Simulation summary

otherwise clean Si(001)-2×1 with an in-plane strain of −1.5%, reaction SiH2* → SiH* + H* (decomposition of an adsorbed fragment; the group's H moves to a surface Si atom that is bonded to its site) bridging neighbouring atoms of two dimers in one row (Si and Si), 2.29 nm² simulation cell by r2SCAN+rVV10 → zero-point correction to the activation barrier -0.09 eV
amorphous HfO2 with 6.7 OH per nm², reaction O-H* + O-Hf(NMe2)3* → (O)2Hf(NMe2)2* + HNMe2 (later ligand exchange; following O-H* + Hf(NMe2)4 → O-Hf(NMe2)3* + HNMe2; the grafted Hf is bonded to one O and one OH of the surface), 1.19 nm² cell by r2SCAN+rVV10 (remark: one patch of a glass that a learned potential made) → zero-point correction to the activation barrier -0.04 eV, zero-point correction to the reaction energy (to the separated products) 0.01 eV
hydrogen-terminated GaN(0001) surface, reaction H* + H* → H2(g) (recombinative desorption) at two neighbouring top atoms (Ga-H and Ga-H), θ(H) = 3/4, in-plane cell area 1.05 nm² by r2SCAN+rVV10 → zero-point correction to the activation barrier -0.08 eV, zero-point correction to the reaction energy (to the separated products) -0.14 eV
clean Ge(001)-(2×1) apart from the reaction site, reaction CH3* + H* → CH4(g) (recombinative desorption) at the two atoms of one dimer (Ge-CH3 and Ge-H), 2.56 nm² simulation cell by r2SCAN+rVV10 → zero-point correction to the activation barrier -0.10 eV, zero-point correction to the reaction energy (to the separated products) 0.02 eV